Calculated properties

the reaction IrI3* → IrI2* + I* on Al/Ir-terminated IrAl(110) by RPBE//rev-vdW-DF2 → activation barrier relative to the adsorbed reactant 0.05 eV
clean α-Al₂O₃(0001), Si atom (in Cl2HSi; bonded to H and 2 Cl, and to O of the surface) of reacted SiHCl3 (split into Cl2HSi (on Al and O) and Cl (on Al)), coverage 0.73 × 10¹⁴ cm⁻² by r²SCAN on r²SCAN+rVV10 geometries (remark: other products may be lower) → Bader effective charge of silicon in the ground state 2.88 e, atoms-in-molecules (AIM) charge on Si with the core vacancy present and its charge counted 2.35 e, ΔN_Bader of the adsorbate (core-hole state minus ground state, overestimates charge transfer) 0.35
an adlayer of atomic Mo on Si-terminated hexagonal MoSi2(10-11), 1.07 nm² cell by RPBE//rev-vdW-DF2 (remark: not checked against measurements; the surface itself rearranges; lies above a mixture of thinner and denser layers in rev-vdW-DF2; may be far too high, as forms that rebuild the surface were set aside) → average formation energy per adsorbate at a coverage of 7.5 nm⁻², relative to bulk Mo 0.72 eV, average formation energy per adsorbate at a coverage of 9.4 nm⁻², relative to bulk Mo 0.65 eV
gallium mononitride (GaN) in #186, slip by 1/3[11̄00] on the (0001) plane, slip between the narrowly spaced planes (glide set), 2×10²⁰ valence-band holes per cubic centimetre by r2SCAN → slip vector magnitude 1.838 Å